AuLuGe in #186, ε = +2% along [1-100], all other strain components zero by HSE06 hybrid DFT → DOS within ~0.2 eV of EF 0.099 states/eV per atom
TiHfGe2 in #166 by r2SCAN meta-GGA → DOS within ~0.2 eV of EF 0.237 states/eV per atom, ⟨vF⟩ 4.596 10⁵ m/s, ħω_p (directional average) 2.756 eV, free-carrier plasma energy in the ab plane 2.635 eV, free-carrier plasma energy in the c direction 2.981 eV, orientation-averaged ρλ product 33.61 10⁻¹⁶ Ω m²